| Compound | Space group | System | Method | Remark | Sc magnetic moment in the lowest-energy configuration [μ_B] | Defect relaxation volume in the ground state [Å³] | Nearest scandium-aluminum separation in the lowest-energy state [angstrom] | Nearest scandium-ruthenium separation in the lowest-energy state [angstrom] |
|---|---|---|---|---|---|---|---|---|
| Ru₂Al₃ | No. 139 | vacancy-mediated scandium diffusion, substitutional on the Ru site, paired with V_Ru | r²SCAN | a structure wasn't relaxed in its final electronic state | 0 | 8.6 | 2.72 | 3.06 |